* HfPt4Zn2Ga [No. 123]: r²SCAN electric field gradient V_zz at Hf 2.10 ×10²¹ V/m², absolute value of the nuclear quadrupole coupling constant of hafnium 171 MHz, Hf NQR frequency ν_NQR (highest line) 36.7 MHz, electric field gradient V_zz at Pt -14.3 ×10²¹ V/m², EFG asymmetry parameter η at the Pt site 0.60
* Y2MgCu3Ge4 [No. 115]: r²SCAN bulk-to-shear modulus ratio 2.79, transverse acoustic velocity 2.31 km/s
* SrFe2AsP [No. 107]: r2SCAN+SOC orbital magnetic moment of iron with spins along [1 −1 0] 0.060 μB, iron orbital moment m_orb for S ∥ c 0.058 μB
* VMn3Ir12 [No. 123]: r2SCAN+SOC vanadium orbital moment m_orb for S ∥ c -0.019 μB, orbital magnetic moment of vanadium with spins along [110] -0.013 μB
* CuNiP2O7 [No. 5], 300 K: r2SCAN+U four-phonon percentage of the total scattering rate of heat-carrying phonons 31
* Ti3B4 (001) (Immm) on top of SiO2 (001) (P41212): r2SCAN+rVV10 interfacial dipole energy -0.95 eV
* Rh2PtZn8 [No. 71]: r²SCAN electric field gradient V_zz at Pt 7.04 ×10²¹ V/m², EFG asymmetry parameter η at the Pt site 0.94
* Mg3Ni2PtIn3 [No. 189]: r²SCAN electric field gradient V_zz at Pt 11.5 ×10²¹ V/m², EFG asymmetry parameter η at the Pt site 0.00
* Ac3AuO6 [No. 10]: r²SCAN electric field gradient V_zz at Au 17.8 ×10²¹ V/m², EFG asymmetry parameter η at the Au site 0.15, absolute value of the nuclear quadrupole coupling constant of gold 235 MHz, Au NQR frequency ν_NQR (highest line) 118 MHz
* Sr5Si2P [No. 140]: r²SCAN net magnetization 0.00 μB/atom
* Sb2S3 [No. 12]: r2SCAN+rVV10 and r2SCAN hole effective mass including the polaron correction 1.8 m0
* Sr4MgAu [No. 11], Mössbauer hyperfine parameters of 197Au: r²SCAN ΔE_Q(Au) 0.78 mm/s, electric field gradient V_zz at Au 6.54 ×10²¹ V/m², EFG asymmetry parameter η at the Au site 0.91
* amorphous TiO2, interstitial C, mean over sites: HSE06 (remark: this method failed its lab check; a learned potential made the glass; only 1 of 6 sites gave a value) effective U for charge state +1 -0.31 eV, effective U for charge state -1 0.15 eV
* Sr2Ca2Sb2S [No. 139]: r2SCAN+rVV10 and r2SCAN hole effective mass including the polaron correction 0.84 m0
* Li2TaNbO6 [No. 146], titanium dopant on a niobium site (TiNb), growth conditions most conducive to defect formation: r2SCAN with HSE06 band edges formation energy (charge +3, Fermi level at VBM) -1.73 eV, formation energy (charge +2, Fermi level at VBM) -0.67 eV, formation energy (charge -1, Fermi level at VBM) 3.01 eV
* TiSnO4 [I41md], Ti vacancy, in the growth that favours it most: r2SCAN with HSE06 band edges formation energy (charge +3, Fermi level at VBM) 4.78 eV